Simulation summary

bare C54-TiSi2(001), surface Ti atom (bonded to 7 Si, and to N of the adsorbate; 0.1 Å below the adsorbate-free surface's top heavy atom) beside intact adsorbed NH, coverage 0.64 per nm²; RPBE ΔSCF on r2SCAN+rVV10 geometries (remark: its lab check passed, but had no case like this; the thin slab distorts; the surface is metastable, as it has a lower form; its calibration, in a metal, may not carry over); core-level Ti 2p3/2 binding energy (from the Fermi level, calibrated to one measured line) 453.76 eV
bare TiN(100), surface Ti atom (bonded to 5 N, and to N of the adsorbate; level with the adsorbate-free surface's top heavy atom; one of 3 alike) beside the adsorbed product of the step W(NtBu)2(NMe2)2 → W(NtBu)2(NMe2)* + NMe2*, coverage 0.86 per nm²; RPBE ΔSCF on r2SCAN+rVV10 geometries (remark: its lab check passed, but had no case like this; its calibration, in a metal, may not carry over; the product may have lower forms); core-level Ti 2p3/2 binding energy (from the Fermi level, calibrated to one measured line) 454.94 eV
amorphous HfO2 sandwiched between TiN(001) electrodes, Ti atom (bonded to 5 N at 2.01 to 2.16 Å; 2.2 Å from the defect's centre; in the electrode's outer plane) at an O vacancy (2.2 Å into the amorphous HfO2 from the electrode's outer plane) in a stack; r2SCAN ΔSCF (remark: atoms' shifts narrowly missed their lab check; one small model of the interface; the stack has a lower, rebuilt form; includes a wider rearrangement of the stack; atoms move off their sites); core-level Ti 2p3/2 binding energy (from the Fermi level, calibrated to one measured line) 455.06 eV; core-level Ti 2p binding-energy shift (relative to the mean line inside the electrode without the defect) -0.12 eV
hydroxylated anatase TiO2(001) at a terminal OH coverage of 4.7 nm⁻², surface Ti atom (bonded to 5 O, and to Cl of the adsorbate; 1.6 Å below the adsorbate-free surface's top heavy atom; one of 2 alike) beside intact adsorbed SiCl4, coverage 0.78 per nm²; PBEsol ΔSCF on r2SCAN+rVV10 geometries (remark: its lab check passed, but had no case like this; the real surface's full reconstruction is left out; its calibration, in a metal, may not carry over; less sure for a transition metal in a compound); core-level Ti 2p3/2 binding energy (from the vacuum level of the adsorbate-free surface, calibrated to one measured line) 462.98 eV